Relaxed structures from a DFT study of Au at the coincidence interface of Mo(110) with Ru(0001)

They can include metastable forms and reference structures, such as a clean host or a free molecule. Learned potentials proposed many of the starting structures, and made any amorphous part.

A periodic cell (AuMo89Ru64), relaxed in r2SCAN with the first 31 atoms held:
154
Lattice="-5.4571 -7.7175 0 11.8238 -2.5725 0 -0.0549 -0.0776 21.9907" pbc="T T T"
Ru -0.762 -8.306 18.39
Ru -5.352 -7.652 18.4
Ru 6.519 -7.525 18.443
Ru 1.784 -7.045 18.424
Ru 4.373 -6.079 18.427
Ru -0.421 -5.485 18.424
Ru 6.842 -4.699 18.4
Ru 9.372 -3.754 18.443
Ru 4.514 -3.25 18.439
Ru -0.374 -2.723 18.427
Ru 2.247 -1.646 18.439
Ru 4.053 -8.742 18.524
Ru -2.884 -6.584 18.488
Ru 9.046 -6.485 18.524
Ru 7.026 -2.016 18.488
Ru 2.083 -4.283 18.559
Mo -3.232 -7.916 20.695
Mo 2.267 -7.928 20.73
Mo 4.991 -7.882 20.741
Mo 7.729 -7.918 20.704
Mo -0.415 -7.815 20.73
Mo 1.317 -5.367 20.724
Mo 6.768 -5.431 20.709
Mo -1.415 -5.324 20.73
Mo 4.039 -5.251 20.724
Mo 9.545 -5.314 20.741
Mo 0.518 -2.761 20.724
Mo 5.887 -2.788 20.695
Mo 11.262 -2.821 20.709
Mo 3.181 -2.73 20.727
Mo 8.598 -2.744 20.704
Mo 1.409 -9.119 0.946
Mo 6.861 -9.126 0.947
Mo -2.23 -6.545 0.945
Mo 5.051 -3.969 0.949
Mo 7.767 -3.98 0.949
Mo 1.41 -1.393 0.948
Mo 4.145 -1.389 0.949
Mo 4.133 -9.125 0.955
Mo 8.678 -6.55 0.953
Mo 0.506 -6.539 0.977
Mo 3.224 -6.539 0.962
Mo 5.951 -6.549 0.96
Mo -0.404 -3.971 0.961
Mo 2.323 -3.966 0.966
Mo 10.499 -3.977 0.96
Mo -3.123 -7.834 3.175
Mo -0.393 -7.83 3.179
Mo 2.331 -7.833 3.178
Mo 5.056 -7.832 3.177
Mo 7.786 -7.835 3.167
Mo -1.306 -5.259 3.175
Mo 1.426 -5.259 3.182
Mo 4.151 -5.256 3.183
Mo 6.874 -5.262 3.169
Mo 9.607 -5.26 3.177
Mo 0.519 -2.687 3.175
Mo 3.246 -2.685 3.175
Mo 5.968 -2.686 3.179
Mo 8.691 -2.687 3.173
Mo 11.422 -2.692 3.169
Mo 1.445 -9.126 5.418
Mo 4.156 -9.116 5.395
Mo 6.897 -9.112 5.381
Mo 8.703 -6.554 5.379
Mo -2.202 -6.548 5.401
Mo 0.531 -6.548 5.405
Mo 3.256 -6.543 5.411
Mo 5.979 -6.547 5.407
Mo -0.373 -3.977 5.401
Mo 2.343 -3.967 5.421
Mo 5.076 -3.975 5.405
Mo 7.796 -3.97 5.401
Mo 10.53 -3.977 5.385
Mo 1.442 -1.406 5.396
Mo 4.169 -1.401 5.41
Mo 11.48 -2.644 7.544
Mo -3.093 -7.835 7.63
Mo -0.371 -7.828 7.611
Mo 2.367 -7.835 7.636
Mo 5.083 -7.835 7.628
Mo 7.822 -7.833 7.622
Mo -1.283 -5.255 7.626
Mo 1.454 -5.258 7.63
Mo 4.182 -5.264 7.641
Mo 6.907 -5.268 7.635
Mo 9.607 -5.309 7.551
Mo 0.527 -2.674 7.648
Mo 3.279 -2.688 7.635
Mo 5.997 -2.691 7.641
Mo 8.752 -2.71 7.648
Au 10.555 -3.974 9.677
Mo 6.89 -9.183 9.833
Mo 6.052 -6.66 9.849
Mo 0.52 -6.6 9.826
Mo 1.479 -9.169 9.86
Mo 4.158 -9.042 9.902
Mo -2.255 -6.536 9.857
Mo 3.283 -6.477 9.886
Mo 8.794 -6.482 9.869
Mo -0.276 -4.024 9.884
Mo 2.358 -3.99 9.877
Mo 5.061 -4.005 9.879
Mo 7.761 -3.972 9.87
Mo 1.564 -1.439 9.886
Mo 4.262 -1.326 9.858
Ru 8.056 -7.749 12.009
Ru 5.65 -8.857 12.147
Ru 0.794 -8.304 12.144
Ru -3.933 -7.826 12.108
Ru -1.315 -6.815 12.139
Ru 1.123 -5.585 12.059
Ru 3.617 -4.568 12.142
Ru 6.141 -3.357 12.117
Ru 1.221 -2.893 12.114
Ru 8.574 -2.327 12.079
Ru 3.333 -7.343 12.185
Ru 5.798 -5.999 12.178
Ru 8.352 -4.991 12.17
Ru -1.253 -4.063 12.167
Ru 10.89 -3.858 12.249
Ru 3.706 -1.906 12.153
Ru 6.351 -10.264 14.24
Ru -0.758 -8.261 14.232
Ru 6.543 -7.536 14.241
Ru 1.763 -7.063 14.24
Ru -2.962 -6.582 14.235
Ru -0.476 -5.475 14.235
Ru 2.185 -1.617 14.246
Ru 4.051 -8.728 14.289
Ru 9.023 -6.47 14.283
Ru 4.264 -5.995 14.263
Ru 6.804 -4.801 14.258
Ru 2.024 -4.322 14.263
Ru 9.292 -3.711 14.258
Ru 4.521 -3.263 14.251
Ru -0.292 -2.763 14.25
Ru 7.019 -2.057 14.254
Ru 5.641 -8.838 16.337
Ru 0.856 -8.356 16.333
Ru -3.847 -7.878 16.299
Ru 8.127 -7.754 16.319
Ru -1.375 -6.78 16.33
Ru 5.9 -6.091 16.342
Ru 1.129 -5.603 16.296
Ru 8.407 -5.013 16.343
Ru 3.609 -4.554 16.339
Ru -1.191 -4.065 16.344
Ru 10.911 -3.84 16.344
Ru 6.102 -3.337 16.302
Ru 1.294 -2.916 16.334
Ru 8.598 -2.294 16.326
Ru 3.792 -1.836 16.308
Ru 3.354 -7.282 16.354

A periodic cell (AuMo89Ru64), relaxed in r2SCAN with the first 31 atoms held:
154
Lattice="-5.4571 -7.7175 0 11.8238 -2.5725 0 -0.0549 -0.0776 21.9907" pbc="T T T"
Ru -0.762 -8.306 18.39
Ru -5.352 -7.652 18.4
Ru 6.519 -7.525 18.443
Ru 1.784 -7.045 18.424
Ru 4.373 -6.079 18.427
Ru -0.421 -5.485 18.424
Ru 6.842 -4.699 18.4
Ru 9.372 -3.754 18.443
Ru 4.514 -3.25 18.439
Ru -0.374 -2.723 18.427
Ru 2.247 -1.646 18.439
Ru 4.053 -8.742 18.524
Ru -2.884 -6.584 18.488
Ru 9.046 -6.485 18.524
Ru 7.026 -2.016 18.488
Ru 2.083 -4.283 18.559
Mo -3.232 -7.916 20.695
Mo 2.267 -7.928 20.73
Mo 4.991 -7.882 20.741
Mo 7.729 -7.918 20.704
Mo -0.415 -7.815 20.73
Mo 1.317 -5.367 20.724
Mo 6.768 -5.431 20.709
Mo -1.415 -5.324 20.73
Mo 4.039 -5.251 20.724
Mo 9.545 -5.314 20.741
Mo 0.518 -2.761 20.724
Mo 5.887 -2.788 20.695
Mo 11.262 -2.821 20.709
Mo 3.181 -2.73 20.727
Mo 8.598 -2.744 20.704
Mo 1.394 -9.119 0.947
Mo -2.248 -6.543 0.947
Mo 5.038 -3.971 0.949
Mo 4.128 -1.391 0.948
Mo 4.119 -9.124 0.955
Mo 6.846 -9.126 0.951
Mo 5.94 -6.55 0.963
Mo 0.489 -6.538 0.979
Mo 3.209 -6.537 0.963
Mo 8.663 -6.549 0.955
Mo -0.418 -3.972 0.962
Mo 2.306 -3.965 0.967
Mo 7.753 -3.98 0.95
Mo 10.485 -3.976 0.963
Mo 1.392 -1.391 0.95
Mo -3.153 -7.831 3.178
Mo -0.422 -7.825 3.176
Mo 2.307 -7.832 3.177
Mo 5.028 -7.831 3.181
Mo 7.758 -7.834 3.176
Mo -1.339 -5.255 3.177
Mo 1.395 -5.256 3.187
Mo 4.124 -5.255 3.18
Mo 6.85 -5.263 3.176
Mo 9.58 -5.261 3.181
Mo 0.487 -2.682 3.182
Mo 3.217 -2.68 3.173
Mo 5.942 -2.684 3.179
Mo 8.668 -2.689 3.175
Mo 11.393 -2.688 3.176
Mo 1.399 -9.12 5.401
Mo 4.112 -9.109 5.414
Mo 6.851 -9.119 5.399
Mo 8.68 -6.552 5.414
Mo -2.246 -6.541 5.403
Mo 0.485 -6.543 5.399
Mo 3.212 -6.541 5.413
Mo 5.941 -6.546 5.404
Mo -0.422 -3.97 5.412
Mo 2.311 -3.963 5.404
Mo 5.032 -3.971 5.408
Mo 7.759 -3.973 5.399
Mo 10.487 -3.973 5.405
Mo 1.394 -1.398 5.407
Mo 4.117 -1.406 5.39
Mo -0.439 -7.86 7.554
Mo -3.155 -7.825 7.638
Mo 5.034 -7.832 7.615
Mo 7.763 -7.834 7.618
Mo 4.134 -5.251 7.639
Mo 6.85 -5.263 7.623
Mo 9.579 -5.259 7.613
Mo 1.419 -5.215 7.616
Mo 0.489 -2.674 7.64
Mo 3.226 -2.666 7.649
Mo 5.948 -2.682 7.637
Mo 8.665 -2.684 7.62
Mo 11.395 -2.689 7.624
Mo 2.286 -7.805 7.664
Mo -1.306 -5.266 7.665
Mo 6.824 -9.145 9.842
Au 0.43 -6.618 9.812
Mo 3.296 -6.469 9.847
Mo 7.742 -4.006 9.839
Mo 4.215 -1.265 9.846
Mo 1.454 -9.246 9.89
Mo 4.129 -9.068 9.861
Mo 5.983 -6.637 9.853
Mo -2.389 -6.535 9.883
Mo 8.714 -6.518 9.861
Mo 2.312 -3.963 9.878
Mo 5.012 -3.967 9.887
Mo 10.389 -3.966 9.852
Mo -0.383 -3.871 9.85
Mo 1.403 -1.417 9.888
Ru 8.086 -7.761 12.03
Ru 8.628 -2.356 12.031
Ru -3.883 -7.844 12.117
Ru -1.314 -6.81 12.149
Ru 3.63 -4.596 12.135
Ru 6.173 -3.378 12.115
Ru 1.273 -2.929 12.134
Ru 3.75 -1.922 12.138
Ru 5.665 -8.878 12.16
Ru 0.832 -8.329 12.151
Ru 3.372 -7.339 12.161
Ru 5.852 -6 12.185
Ru 1.165 -5.582 12.159
Ru 8.379 -5.011 12.158
Ru -1.229 -4.086 12.16
Ru -0.793 -1.301 12.184
Ru -0.734 -8.267 14.222
Ru 6.561 -7.547 14.243
Ru 1.799 -7.078 14.238
Ru -2.939 -6.589 14.236
Ru -0.456 -5.482 14.238
Ru 9.337 -3.722 14.243
Ru 4.542 -3.275 14.248
Ru 7.04 -2.07 14.238
Ru 2.212 -1.628 14.248
Ru 6.378 -10.268 14.261
Ru 4.064 -8.742 14.278
Ru 9.043 -6.473 14.278
Ru 4.297 -6.003 14.261
Ru 6.834 -4.803 14.261
Ru 2.046 -4.336 14.259
Ru -0.276 -2.769 14.261
Ru 5.646 -8.84 16.342
Ru 0.867 -8.364 16.33
Ru -3.828 -7.883 16.302
Ru 8.14 -7.757 16.32
Ru 3.37 -7.29 16.347
Ru -1.361 -6.789 16.329
Ru 5.915 -6.093 16.343
Ru 1.144 -5.611 16.301
Ru 8.423 -5.016 16.342
Ru 3.625 -4.561 16.335
Ru -1.182 -4.071 16.346
Ru 10.921 -3.844 16.343
Ru 6.115 -3.34 16.301
Ru 1.306 -2.921 16.335
Ru 8.611 -2.304 16.32
Ru 3.808 -1.842 16.306

A periodic cell (AuMo89Ru64), relaxed in r2SCAN with the first 31 atoms held:
154
Lattice="-5.4571 -7.7175 0 11.8238 -2.5725 0 -0.0549 -0.0776 21.9907" pbc="T T T"
Ru -0.762 -8.306 18.39
Ru -5.352 -7.652 18.4
Ru 6.519 -7.525 18.443
Ru 1.784 -7.045 18.424
Ru 4.373 -6.079 18.427
Ru -0.421 -5.485 18.424
Ru 6.842 -4.699 18.4
Ru 9.372 -3.754 18.443
Ru 4.514 -3.25 18.439
Ru -0.374 -2.723 18.427
Ru 2.247 -1.646 18.439
Ru 4.053 -8.742 18.524
Ru -2.884 -6.584 18.488
Ru 9.046 -6.485 18.524
Ru 7.026 -2.016 18.488
Ru 2.083 -4.283 18.559
Mo -3.232 -7.916 20.695
Mo 2.267 -7.928 20.73
Mo 4.991 -7.882 20.741
Mo 7.729 -7.918 20.704
Mo -0.415 -7.815 20.73
Mo 1.317 -5.367 20.724
Mo 6.768 -5.431 20.709
Mo -1.415 -5.324 20.73
Mo 4.039 -5.251 20.724
Mo 9.545 -5.314 20.741
Mo 0.518 -2.761 20.724
Mo 5.887 -2.788 20.695
Mo 11.262 -2.821 20.709
Mo 3.181 -2.73 20.727
Mo 8.598 -2.744 20.704
Mo 1.384 -9.135 0.945
Mo 6.835 -9.142 0.95
Mo -2.259 -6.559 0.944
Mo 5.025 -3.985 0.949
Mo 7.743 -3.996 0.95
Mo 4.119 -1.404 0.947
Mo 4.108 -9.141 0.954
Mo 0.48 -6.552 0.975
Mo 3.202 -6.555 0.961
Mo 5.928 -6.567 0.96
Mo 8.652 -6.565 0.954
Mo -0.431 -3.984 0.961
Mo 2.297 -3.98 0.965
Mo 10.472 -3.992 0.961
Mo 1.384 -1.408 0.95
Mo -3.177 -7.861 3.177
Mo -0.445 -7.86 3.173
Mo 2.286 -7.866 3.173
Mo 5.011 -7.864 3.183
Mo 7.736 -7.864 3.175
Mo -1.362 -5.287 3.174
Mo 1.373 -5.288 3.176
Mo 4.106 -5.288 3.177
Mo 6.83 -5.294 3.17
Mo 9.557 -5.29 3.183
Mo 0.462 -2.712 3.176
Mo 3.195 -2.712 3.177
Mo 5.922 -2.718 3.176
Mo 8.646 -2.72 3.176
Mo 11.372 -2.719 3.17
Mo 1.366 -9.167 5.399
Mo 4.091 -9.165 5.4
Mo 6.826 -9.171 5.417
Mo -2.282 -6.587 5.397
Mo 0.46 -6.581 5.379
Mo 3.183 -6.589 5.408
Mo 5.91 -6.597 5.407
Mo 8.636 -6.59 5.401
Mo -0.454 -4.016 5.408
Mo 2.268 -4.023 5.387
Mo 5.012 -4.023 5.397
Mo 7.72 -4.014 5.416
Mo 10.453 -4.02 5.406
Mo 1.355 -1.437 5.398
Mo 4.093 -1.444 5.392
Mo -3.177 -7.914 7.65
Mo 2.264 -7.896 7.632
Mo 4.982 -7.89 7.62
Mo 7.728 -7.899 7.631
Mo -0.442 -7.848 7.551
Mo -1.379 -5.32 7.631
Mo 1.348 -5.326 7.625
Mo 4.08 -5.321 7.634
Mo 6.813 -5.329 7.629
Mo 9.542 -5.327 7.618
Mo 3.142 -2.795 7.556
Mo 0.441 -2.748 7.634
Mo 8.623 -2.743 7.632
Mo 11.345 -2.746 7.631
Mo 5.876 -2.735 7.651
Au 4.082 -1.461 9.681
Mo 6.8 -9.208 9.845
Mo 0.381 -6.698 9.833
Mo 7.694 -4.054 9.845
Mo 4.097 -9.132 9.869
Mo 5.907 -6.72 9.858
Mo -2.394 -6.578 9.908
Mo 3.13 -6.551 9.863
Mo 8.664 -6.573 9.864
Mo -0.403 -4.058 9.861
Mo 5.012 -4.131 9.876
Mo 10.34 -4.07 9.862
Mo 2.267 -4.026 9.875
Mo 6.877 -1.551 9.903
Mo 1.251 -1.473 9.875
Ru 1.167 -5.577 12.014
Ru -3.847 -7.851 12.111
Ru 8.092 -7.745 12.054
Ru 3.661 -4.548 12.121
Ru 6.15 -3.343 12.11
Ru 1.303 -2.883 12.12
Ru 8.638 -2.343 12.057
Ru 5.664 -8.846 12.163
Ru 0.835 -8.264 12.154
Ru 3.435 -7.315 12.166
Ru -1.255 -6.782 12.154
Ru 5.885 -5.97 12.181
Ru 8.408 -5 12.163
Ru -1.231 -4.014 12.163
Ru 3.829 -1.809 12.239
Ru -0.78 -1.256 12.184
Ru 1.821 -7.057 14.228
Ru -0.447 -5.453 14.228
Ru 4.544 -3.252 14.242
Ru 2.232 -1.617 14.241
Ru 6.392 -10.246 14.261
Ru 4.073 -8.728 14.286
Ru -0.706 -8.227 14.255
Ru 6.571 -7.532 14.252
Ru -2.937 -6.569 14.252
Ru 9.051 -6.461 14.285
Ru 4.31 -5.974 14.257
Ru 6.847 -4.78 14.259
Ru 2.051 -4.327 14.26
Ru 9.346 -3.706 14.252
Ru -0.254 -2.746 14.258
Ru 7.057 -2.06 14.252
Ru 5.652 -8.831 16.344
Ru 0.885 -8.349 16.33
Ru -3.823 -7.879 16.303
Ru 8.146 -7.745 16.327
Ru -1.354 -6.767 16.329
Ru 5.92 -6.078 16.337
Ru 1.147 -5.605 16.292
Ru 8.427 -5.006 16.344
Ru 3.629 -4.546 16.332
Ru 6.118 -3.333 16.301
Ru 1.317 -2.913 16.332
Ru 8.62 -2.292 16.328
Ru 3.814 -1.832 16.314
Ru -0.892 -1.262 16.337
Ru 3.374 -7.276 16.352
Ru -1.172 -4.061 16.352

A periodic cell (AuMo89Ru64), relaxed in r2SCAN with the first 31 atoms held:
154
Lattice="-5.4571 -7.7175 0 11.8238 -2.5725 0 -0.0549 -0.0776 21.9907" pbc="T T T"
Ru -0.762 -8.306 18.39
Ru -5.352 -7.652 18.4
Ru 6.519 -7.525 18.443
Ru 1.784 -7.045 18.424
Ru 4.373 -6.079 18.427
Ru -0.421 -5.485 18.424
Ru 6.842 -4.699 18.4
Ru 9.372 -3.754 18.443
Ru 4.514 -3.25 18.439
Ru -0.374 -2.723 18.427
Ru 2.247 -1.646 18.439
Ru 4.053 -8.742 18.524
Ru -2.884 -6.584 18.488
Ru 9.046 -6.485 18.524
Ru 7.026 -2.016 18.488
Ru 2.083 -4.283 18.559
Mo -3.232 -7.916 20.695
Mo 2.267 -7.928 20.73
Mo 4.991 -7.882 20.741
Mo 7.729 -7.918 20.704
Mo -0.415 -7.815 20.73
Mo 1.317 -5.367 20.724
Mo 6.768 -5.431 20.709
Mo -1.415 -5.324 20.73
Mo 4.039 -5.251 20.724
Mo 9.545 -5.314 20.741
Mo 0.518 -2.761 20.724
Mo 5.887 -2.788 20.695
Mo 11.262 -2.821 20.709
Mo 3.181 -2.73 20.727
Mo 8.598 -2.744 20.704
Mo 1.393 -9.117 0.947
Mo 6.845 -9.125 0.949
Mo -2.25 -6.54 0.945
Mo 5.034 -3.966 0.949
Mo 7.749 -3.976 0.95
Mo 4.115 -9.121 0.955
Mo 0.49 -6.538 0.976
Mo 3.208 -6.534 0.963
Mo 5.937 -6.548 0.963
Mo 8.658 -6.545 0.955
Mo -0.42 -3.97 0.96
Mo 2.304 -3.962 0.968
Mo 10.482 -3.974 0.962
Mo 1.393 -1.39 0.951
Mo 4.127 -1.386 0.95
Mo -3.157 -7.829 3.181
Mo -0.426 -7.823 3.174
Mo 2.302 -7.828 3.182
Mo 5.024 -7.828 3.178
Mo 7.752 -7.83 3.175
Mo -1.342 -5.252 3.171
Mo 1.394 -5.251 3.182
Mo 4.122 -5.25 3.179
Mo 6.841 -5.256 3.175
Mo 9.574 -5.256 3.176
Mo 0.483 -2.676 3.181
Mo 3.215 -2.678 3.177
Mo 5.934 -2.68 3.181
Mo 8.661 -2.684 3.175
Mo 11.388 -2.684 3.169
Mo 1.387 -9.111 5.402
Mo 4.124 -9.117 5.411
Mo 6.842 -9.113 5.4
Mo -2.245 -6.532 5.387
Mo 0.479 -6.537 5.406
Mo 3.21 -6.534 5.407
Mo 5.93 -6.539 5.404
Mo 8.662 -6.538 5.399
Mo -0.435 -3.974 5.387
Mo 2.306 -3.964 5.41
Mo 5.017 -3.958 5.42
Mo 7.749 -3.964 5.4
Mo 10.478 -3.964 5.404
Mo 1.386 -1.392 5.394
Mo 4.118 -1.392 5.416
Mo -3.132 -7.79 7.601
Mo -0.425 -7.815 7.615
Mo 2.3 -7.818 7.628
Mo 5.022 -7.825 7.613
Mo 7.753 -7.825 7.618
Mo 6.843 -5.259 7.624
Mo 9.564 -5.25 7.614
Mo -1.341 -5.24 7.632
Mo 1.398 -5.239 7.628
Mo 4.117 -5.245 7.641
Mo 0.447 -2.71 7.578
Mo 5.933 -2.677 7.641
Mo 8.654 -2.674 7.624
Mo 11.404 -2.694 7.651
Mo 3.186 -2.65 7.671
Mo 6.831 -9.069 9.832
Mo -2.302 -6.526 9.848
Mo 0.446 -6.549 9.826
Mo 7.708 -3.981 9.841
Au 1.355 -1.437 9.797
Mo 1.426 -9.154 9.866
Mo 4.139 -9.068 9.858
Mo 5.953 -6.62 9.853
Mo 3.213 -6.494 9.87
Mo 8.702 -6.516 9.858
Mo 2.315 -4.031 9.912
Mo 4.991 -3.967 9.879
Mo 10.303 -3.975 9.874
Mo -0.364 -3.907 9.851
Mo 4.234 -1.282 9.864
Ru 8.08 -7.765 12.033
Ru 8.632 -2.366 12.023
Ru 5.671 -8.885 12.15
Ru 0.819 -8.298 12.144
Ru -1.299 -6.828 12.142
Ru 1.164 -5.613 12.056
Ru 3.649 -4.585 12.141
Ru 6.175 -3.372 12.112
Ru 1.3 -2.9 12.149
Ru -3.876 -7.849 12.156
Ru 3.387 -7.356 12.168
Ru 5.861 -6.003 12.194
Ru 8.383 -5.015 12.158
Ru -1.246 -4.083 12.151
Ru 3.778 -1.916 12.175
Ru -0.833 -1.303 12.213
Ru -0.726 -8.265 14.239
Ru 6.558 -7.546 14.243
Ru 1.801 -7.073 14.233
Ru -2.942 -6.588 14.228
Ru -0.451 -5.487 14.221
Ru 9.339 -3.723 14.244
Ru -0.263 -2.784 14.249
Ru 7.046 -2.068 14.242
Ru 6.381 -10.263 14.26
Ru 4.071 -8.745 14.286
Ru 9.045 -6.477 14.282
Ru 4.295 -6.002 14.263
Ru 6.838 -4.801 14.26
Ru 2.045 -4.336 14.26
Ru 4.549 -3.278 14.256
Ru 2.217 -1.629 14.254
Ru 5.649 -8.841 16.339
Ru 0.875 -8.362 16.332
Ru -3.828 -7.881 16.303
Ru 8.141 -7.759 16.317
Ru -1.357 -6.784 16.326
Ru 5.915 -6.09 16.344
Ru 1.142 -5.611 16.295
Ru 8.425 -5.017 16.342
Ru 3.626 -4.561 16.338
Ru -1.177 -4.075 16.346
Ru 6.121 -3.341 16.305
Ru 1.308 -2.922 16.337
Ru 8.615 -2.304 16.321
Ru 3.812 -1.842 16.306
Ru -0.9 -1.279 16.335
Ru 3.367 -7.289 16.352

A periodic cell (AuMo89Ru64), relaxed in r2SCAN with the first 31 atoms held:
154
Lattice="-5.4571 -7.7175 0 11.8238 -2.5725 0 -0.0549 -0.0776 21.9907" pbc="T T T"
Ru -0.762 -8.306 18.39
Ru -5.352 -7.652 18.4
Ru 6.519 -7.525 18.443
Ru 1.784 -7.045 18.424
Ru 4.373 -6.079 18.427
Ru -0.421 -5.485 18.424
Ru 6.842 -4.699 18.4
Ru 9.372 -3.754 18.443
Ru 4.514 -3.25 18.439
Ru -0.374 -2.723 18.427
Ru 2.247 -1.646 18.439
Ru 4.053 -8.742 18.524
Ru -2.884 -6.584 18.488
Ru 9.046 -6.485 18.524
Ru 7.026 -2.016 18.488
Ru 2.083 -4.283 18.559
Mo -3.232 -7.916 20.695
Mo 2.267 -7.928 20.73
Mo 4.991 -7.882 20.741
Mo 7.729 -7.918 20.704
Mo -0.415 -7.815 20.73
Mo 1.317 -5.367 20.724
Mo 6.768 -5.431 20.709
Mo -1.415 -5.324 20.73
Mo 4.039 -5.251 20.724
Mo 9.545 -5.314 20.741
Mo 0.518 -2.761 20.724
Mo 5.887 -2.788 20.695
Mo 11.262 -2.821 20.709
Mo 3.181 -2.73 20.727
Mo 8.598 -2.744 20.704
Mo 1.396 -9.117 0.947
Mo 6.848 -9.125 0.95
Mo -2.247 -6.541 0.948
Mo 5.036 -3.966 0.949
Mo 1.398 -1.392 0.95
Mo 4.117 -9.121 0.955
Mo 0.491 -6.535 0.977
Mo 3.211 -6.535 0.963
Mo 5.941 -6.549 0.963
Mo 8.666 -6.547 0.957
Mo -0.417 -3.969 0.963
Mo 2.309 -3.963 0.969
Mo 7.754 -3.979 0.951
Mo 10.486 -3.973 0.961
Mo 4.13 -1.386 0.951
Mo -3.15 -7.83 3.181
Mo -0.422 -7.824 3.176
Mo 2.304 -7.828 3.181
Mo 5.032 -7.83 3.179
Mo 7.761 -7.831 3.181
Mo -1.334 -5.255 3.179
Mo 1.397 -5.253 3.184
Mo 4.128 -5.253 3.181
Mo 6.847 -5.259 3.17
Mo 9.581 -5.26 3.181
Mo 0.49 -2.68 3.179
Mo 3.22 -2.68 3.181
Mo 5.939 -2.682 3.179
Mo 8.667 -2.686 3.174
Mo 11.397 -2.688 3.167
Mo 1.393 -9.111 5.398
Mo 4.126 -9.113 5.4
Mo 6.852 -9.121 5.398
Mo -2.239 -6.539 5.405
Mo 0.479 -6.532 5.419
Mo 3.216 -6.536 5.407
Mo 5.944 -6.541 5.409
Mo 8.671 -6.539 5.396
Mo -0.417 -3.969 5.414
Mo 2.311 -3.966 5.408
Mo 5.044 -3.974 5.418
Mo 7.755 -3.966 5.402
Mo 10.499 -3.962 5.385
Mo 1.397 -1.394 5.406
Mo 4.127 -1.392 5.413
Mo 7.745 -7.859 7.608
Mo -3.149 -7.833 7.641
Mo -0.42 -7.82 7.61
Mo 2.313 -7.827 7.625
Mo 5.023 -7.834 7.618
Mo 1.409 -5.25 7.627
Mo 4.123 -5.249 7.638
Mo 9.594 -5.23 7.568
Mo 0.499 -2.687 7.637
Mo 3.219 -2.672 7.64
Mo 5.94 -2.678 7.634
Mo 8.657 -2.681 7.616
Mo 11.386 -2.7 7.629
Mo 6.87 -5.279 7.657
Mo -1.355 -5.235 7.665
Mo 6.834 -9.162 9.833
Mo 5.898 -6.659 9.824
Mo -2.301 -6.599 9.848
Mo 0.455 -6.569 9.826
Au 8.765 -6.474 9.849
Mo 10.386 -4.016 9.82
Mo 7.707 -3.899 9.847
Mo 1.418 -9.137 9.858
Mo 4.135 -9.098 9.865
Mo 3.21 -6.489 9.871
Mo 2.336 -3.963 9.895
Mo 5.028 -3.995 9.875
Mo -0.26 -3.942 9.888
Mo 1.383 -1.42 9.888
Mo 4.193 -1.312 9.86
Ru 1.162 -5.596 12.038
Ru 8.62 -2.353 12.042
Ru 5.662 -8.858 12.148
Ru -3.877 -7.838 12.111
Ru 8.101 -7.787 12.116
Ru -1.299 -6.813 12.143
Ru 3.651 -4.588 12.143
Ru 6.165 -3.366 12.108
Ru 1.283 -2.912 12.144
Ru 0.817 -8.309 12.154
Ru 3.371 -7.355 12.162
Ru 5.866 -6.022 12.18
Ru 8.375 -5.001 12.159
Ru -1.239 -4.087 12.159
Ru 3.735 -1.936 12.153
Ru -0.804 -1.303 12.174
Ru -0.74 -8.266 14.231
Ru 6.565 -7.555 14.242
Ru 1.794 -7.068 14.231
Ru -2.941 -6.586 14.243
Ru -0.449 -5.477 14.227
Ru 9.329 -3.723 14.232
Ru 7.038 -2.064 14.245
Ru 6.373 -10.269 14.252
Ru 4.071 -8.742 14.285
Ru 9.042 -6.467 14.296
Ru 4.295 -6.006 14.257
Ru 6.837 -4.796 14.254
Ru 2.05 -4.335 14.269
Ru 4.545 -3.275 14.255
Ru -0.278 -2.778 14.25
Ru 2.208 -1.621 14.255
Ru 5.648 -8.842 16.34
Ru 0.869 -8.36 16.33
Ru -3.834 -7.881 16.304
Ru 8.14 -7.756 16.327
Ru 3.368 -7.288 16.349
Ru -1.359 -6.786 16.328
Ru 5.912 -6.094 16.335
Ru 1.142 -5.612 16.297
Ru 8.42 -5.01 16.342
Ru 3.625 -4.562 16.338
Ru -1.176 -4.071 16.348
Ru 6.118 -3.343 16.301
Ru 1.306 -2.922 16.337
Ru 8.613 -2.303 16.32
Ru 3.807 -1.842 16.31
Ru -0.901 -1.274 16.337
